[HSE06 at r²SCAN's lattice] tetragonal SrTiO3, oxygen vacancy defect adjacent to interstitial hydrogen (v_O–H_i), defect charge +1, Cs symmetry, near-C2v geometry (remark: the perfect host has unstable modes in r2SCAN; the H fills the vacancy): mean H–Ti distance over 2 neighbors of the defect H atom in a 70-site cell with one k-point = 2.063 angstrom
[DFT (PBEsol)] polar Pca2₁ Hf0.5Zr0.5O2 with cation-site fractions of 6.25% Ca and 12.5% Ta, fully relaxed, single Hf13Zr13Ta4Ca2O64 SQS: direction-averaged clamped-strain static permittivity = 25.5, static dielectric constant along the long a axis at fixed strain = 22.3, ε_22^S (static) = 28.4, static dielectric constant along the polar c axis at fixed strain = 25.9
[r²SCAN molecular dynamics] Cu(100), with half a layer of Cl in fourfold hollows (c(2×2)), recoil ejection of CuCl from the surface, whole CuCl group kicked away from the surface along its normal, ligands shared with neighbours included, 8 Cu-Cu, 1 Cu-Cl and 3 Cl-Cu surface bonds, Cu 1.66 Å below the topmost atom, 1.01 nm² slab cell at 0 K, single trajectory, 6.222 eV recoil: mag. moment on the CuCl (atomic spheres, 15.7 fs) = 0.00 μ_B, mag. moment on the CuCl (atomic spheres, 32.33 fs) = 0.00 μ_B, mag. moment on the CuCl (atomic spheres, 49.31 fs) = 0.00 μ_B, mag. moment on the CuCl (atomic spheres, 70.59 fs) = 0.00 μ_B, mag. moment on the CuCl (atomic spheres, 88.41 fs) = 0.00 μ_B, mag. moment on the CuCl (atomic spheres, 111.53 fs) = 0.00 μ_B
[r2SCAN meta-GGA] amorphous In-Ga oxide (In:Ga = 1:2), O atom (bonded to 3 Ga; 3.91 Å from the defect) at interstitial H (charge -1; as a hydroxyl; nearest metals Ga at 2.4 Å, In at 2.7 Å, Ga at 2.8 Å, Ga at 3.1 Å and Ga at 3.2 Å) (remark: such values missed their lab check; a learned potential made the glass; metals trap two of the electrons, and in HSE06 such forms are almost never as stable as charge +1; includes a lasting rearrangement of the glass): ¹⁷O quadrupole coupling C_Q (eQV_zz/h) = 6.61 MHz, η (EFG) = 0.17
[r²SCAN+rVV10] MFM capacitor at V = 0 (film: Pca21 Hf0.5Zr0.5O2 (111), both electrodes: Ru (0001)), 6 cation planes thick, ordered alloy, hcp Ru strained to fit the film, abrupt single-domain model, polarization counted from cubic fluorite, with Sc in place of all the outermost cations and 1/2 O removed for each outermost cation at its top interface, polarized away from the top interface, at the interface that the polarization points toward (remark: not checked against measurements): Hf(film)–Ru(electrode) contacts per unit interface area = 13.3 per nm², smallest interatomic separation between film-side Hf and electrode-side Ru = 3.01 angstrom, average Hf(film)–Ru(electrode) contact distance = 3.31 angstrom
[r2SCAN meta-GGA] ZnO, aluminum substituting for zinc adjacent to magnesium substituting for zinc (Al_Zn–Mg_Zn), charge +1, Cs symmetry, local vibrational mode: the 8th highest of 9, in a phonon gap (remark: its lab check passed, but had no case like this): harmonic isotopic frequency shift on replacing ²⁴Mg with ²⁶Mg at the defect's Mg site = -0.9 cm⁻¹
[ωB97M-V/SMD//B3LYP-D4] the aqueous cleavage of the Sc-N bond of ScCl2(H2O)-NHSc(OH)2(H2O) (a cluster model of ScN) by OH⁻, 3 further explicit waters, etchant at 1 mol/L, hydrolysis (remark: this method missed its lab check; the metal has fewer neighbors than in many solids, so may react far more easily than its film; the metal may hold too few waters; ωB97M-V's barriers on metals are below measured ones; forms with a further bridge, which can be much lower, were left out): overall free-energy barrier ΔG‡ (25 °C, largest climb from the reactants or any earlier minimum) = 54.0 kJ mol⁻¹, log10 of the Eyring rate constant per bond (s⁻¹) at 25 °C and 1 M etchant = 3.3
[r2SCAN meta-GGA] O-site C near the a-SiO2/a-InGaZnO4 interface, within non-crystalline InGaZnO4, 2.5 Å from interface no. 2 (remark: one site in one model; shallow levels aren't counted; includes a wider rearrangement of the stack): most stable defect charge state with the Fermi energy at the amorphous InGaZnO4 valence-band edge = 6 e, q at E_F = E_CBM of amorphous InGaZnO4 = 4 e